| Formula | Space group | Case | Method | Remark | Result |
|---|---|---|---|---|---|
| CaPr2 | P63/mmc | - | r²SCAN | - | volume 39.0 Å³ per atom |
| wurtzite MgSe | P63mc | - | phonons at Γ and the response to a field (r²SCAN) | - | static permittivity, as AMSET was given it 6.7; polar phonon's effective energy 42 meV |
| RbAlF4 | P4/mbm | - | HSE | - | calculated band gap 9.65 eV |
| Cu2CdO4 | I41/a | (110) surface | r²SCAN+U | may be polar | surface energy 1.47 J/m² |
| AgCdO2 | P-1 | - | HSE | - | calculated band gap 1.45 eV |
| Hf2NiAs(10-1) | P21/m | nonmagnetic calculation | r²SCAN+rVV10 | - | work function 4.31 eV |
| orthorhombic zinc tin nitride | Pna21 | - | HSE | - | calculated least direct gap 1.36 eV |
| TiGeO4 | Cmmm | - | r²SCAN with independent particles and HSE06's gap, at long wavelengths | - | long-wave birefringence by independent particles 0.164; long-wave refractive index by independent particles 2.19 |